Computed values

| crystal | space group | case | method | remark | result |
|---|---|---|---|---|---|
| YRu4Sn6 | I-42m | - | HSE06 hybrid DFT | - | mean density of states in a window of roughly ±0.4 eV centred on E_F 0.459 states/eV per atom |
| Cr5Te6Se2 | C2/m | vanadium on the chromium site (next to 1 Cr, 1 Se and 5 Te), substituted fraction x = 1/10 | DFT (PBEsol) | - | mean density of states in a window of roughly ±0.4 eV centred on E_F 0.470 states/eV per atom; spin polarization P close to the Fermi level 57.91 %; net μ_spin per cell 27.12 μ_B; maximum atom-resolved spin moment 2.958 μ_B |
| SrPd2In | P6_3/mmc | neutral argon interstitial defect, supercell size: 32 atoms | DFT (PBEsol) | - | mean density of states in a window of roughly ±0.4 eV centred on E_F 0.442 states/eV per atom |
| Ag2Cu7(100) | C2/m | 10.4 Å thick layer | r2SCAN meta-GGA | - | average nearest-neighbor distance 2.519 angstrom; slab thickness between the outermost nuclei 8.570 angstrom; minimum distance between any two atoms 2.448 angstrom |
| MgTiIrAl | F-43m | - | r2SCAN meta-GGA | - | ΔH_f -0.73 eV atom⁻¹ |
| Ru3CoAgAl5 | Cm | - | r2SCAN meta-GGA | - | mean density of states in a window of roughly ±0.4 eV centred on E_F 0.360 states/eV per atom; spin polarization P close to the Fermi level -20.06 %; maximum atom-resolved spin moment 2.061 μ_B |
| YZr2Ga9 | P4/mmm | - | HSEsol | doubtful | mean density of states in a window of roughly ±0.4 eV centred on E_F 0.326 states/eV per atom |
| ordered LaGa0.8Al0.2(110) | P4/mmm | 10.5 Å thick layer | HISS | doubtful: it includes the strain energy of another functional's geometry | surface energy γ 0.92 J/m^2 |
| Mn4FePtNi4(110) | P4/m | 9.4 Å thick layer | r2SCAN meta-GGA | - | surface energy γ 1.94 J/m^2 |
| SnPb3Se4 | C2/m | - | rVV10 | - | cell volume per atom 32.0 Å³/atom |
| Ba3HfTi2O9 | P-3m1 | neutral barium vacancy (site 2 of 2), supercell size: 30 atoms | r2SCAN meta-GGA | - | calculated largest gap near E_F 2.562 eV; calculated energy gap between occupied and unoccupied states 0.000 eV |
| Hf2MoFe3 | R-3m | rhenium on the molybdenum site, substituted fraction x = 1/4 | PBEsol+DMFT | not the ground state | long-time d-shell moment in the paramagnet (maximum over sites) 0.464 μ_B; largest instantaneous d-shell moment m_inst 1.842 μ_B |
| ordered AlP0.2Sb0.6As0.2 | Cm | - | DFT (PBEsol) | doubtful | orientationally averaged electronic relative permittivity ε_r,∞ 11.14; long-wavelength refractive index n_∞ averaged over polarisation directions 3.337 |
| Pt5In(010) | Cmmm | 6.0 Å thick layer | r2SCAN meta-GGA | - | average nearest-neighbor distance 2.761 angstrom; slab thickness between the outermost nuclei 3.853 angstrom; minimum distance between any two atoms 2.759 angstrom |
| LaScPd2Ga2 | - | (10-10) slab, roughly 12 Å in thickness, outermost Ga sites occupied by In | HSE06 hybrid DFT | - | mean density of states in a window of roughly ±0.2 eV centred on E_F 0.516 states/eV per atom |
| ordered Sc0.375Ga0.375Al0.25N | Cmm2 | neutral gallium vacancy (site 2 of 2), supercell size: 32 atoms | SOGGA | doubtful: the moment doesn't fit the electron count, so bands are partly filled on this k-mesh | net μ_spin per cell 1.992 μ_B; maximum atom-resolved spin moment 0.520 μ_B |
| Hf2In4Ga | P4/mbm | neutral gallium self-interstitial, supercell size: 28 atoms | DFT (PBEsol) | - | mean density of states in a window of roughly ±0.4 eV centred on E_F 0.413 states/eV per atom |
| ordered Mg0.2Hg0.8Se0.2Te0.8(010) | Imm2 | 6.8 Å thick layer | HSE06 hybrid DFT | - | calculated minimum vertical band gap 1.199 eV |
| In2GaSb3 | P3m1 | - | HSE06 hybrid DFT | - | calculated energy gap between occupied and unoccupied states 0.061 eV |
| ordered Ba0.25Sr0.75O | Cmmm | lead on the barium site, substituted fraction x = 1/4 | HSE06 hybrid DFT | - | calculated largest gap near E_F 3.595 eV; calculated energy gap between occupied and unoccupied states 3.595 eV |
| Ti6ZnGa | Pm-3 | germanium on the gallium site, substituted fraction x = 1/4 | TM | doubtful: it includes the strain energy of another functional's geometry | substitution energy -0.53 eV |
| tetragonal scheelite BiVO4 | I4_1/a | sulfur on the oxygen site, S doping level: 6.25% | GW (G₀W₀@PBE) | - | calculated largest gap near E_F 3.330 eV; calculated energy gap between occupied and unoccupied states 3.330 eV |
| Ir3Co5 | I4/mmm | neutral Ir-on-Co antisite (next to 6 Co and 6 Ir), 32-atom cell | DFT (PBEsol) | - | mean density of states in a window of roughly ±0.4 eV centred on E_F 1.370 states/eV per atom; spin polarization P close to the Fermi level -7.47 %; net μ_spin per cell 24.84 μ_B; maximum atom-resolved spin moment 1.554 μ_B |
| V2W3C2N3 | P3m1 | boron on the nitrogen site (next to 6 W), substituted fraction x = 1/12 | DFT (PBEsol) | - | substitution energy 0.45 eV |
| PtNi4Cu4(110) | I4/mmm | 10.7 Å thick layer | PET-OMat-S (machine-learned potential) | - | surface energy γ 1.93 J/m^2 |
| ordered Cs0.5K0.5CdSb | P-3m1 | - | DFT (PBEsol) | without LO-TO splitting | highest phonon wavenumber at q = 0 (without LO–TO splitting) 165 cm⁻¹ |
| PbCdZn2Se4 | I-4 | - | DFT (PBEsol) | without LO-TO splitting | highest phonon wavenumber at q = 0 (without LO–TO splitting) 212 cm⁻¹ |
| SrSbVO5 | P-1 | - | HSE06 hybrid DFT | - | cell volume per atom 16.2 Å³/atom |
| SrIr2B2 | Fddd | carbon on the boron site, substituted fraction x = 1/12 | optB88-vdW | doubtful: it includes the strain energy of another functional's geometry | substitution energy 1.57 eV |
| anti-K2NiF4-type K4OBr2(100) | - | 10.2 Å thick layer | PBEsol+D3 | - | electron affinity 1.04 eV |
| Sc4Rh5In(110) | P4/mmm | 4.5 Å thick layer | DFT (PBEsol) | - | surface energy γ 1.61 J/m^2 |
| Au2Ag5Al | Pbam | neutral aluminum-on-silver antisite (site 1 of 3), 32-atom simulation cell, with respect to the elemental phases | PET-MAD-S 1.6 (machine-learned potential) | - | formation enthalpy -0.20 eV |